DFT results

Calculations on MgCdSe2 (Cm, monoclinic) with SCAN (remark: doubtful: it includes the strain energy of another functional's geometry) yield a ΔH_mix relative to CdSe (F-43m) and MgSe (F-43m) of 0.788 meV/atom.